[r2SCAN+U+rVV10] Cs2VI2Cl4 (space group Immm): absolute value of the nuclear quadrupole coupling constant of vanadium = 9.29 MHz, V NQR frequency ν_NQR (highest line) = 1.94 MHz, EFG Vzz (I) = 41.5 ×10²¹ V/m², ηQ(I) = 0.24, absolute value of the nuclear quadrupole coupling constant of iodine = 690 MHz, I NQR frequency ν_NQR (highest line) = 205 MHz
[r²SCAN] Fe2Ni3Pd2 (space group C2/m, No. 12): density of states at the Fermi energy = 0.72 per eV per atom
[r²SCAN] Ti4Fe3Co2 (space group P-3m1, No. 164): volume per atom = 13.3 A^3/atom
[r²SCAN] MgIn4 (space group P4/mmm, No. 123): ωp = 7.42 eV, r.m.s. Fermi speed = 11.6 ×10⁵ m/s, ρλ = 10.9 ×10⁻¹⁶ Ω m², minimum plasma energy ħω_p = 6.91 eV, maximum plasma frequency = 7.66 eV, best-axis ρλ = 10.4 ×10⁻¹⁶ Ω m²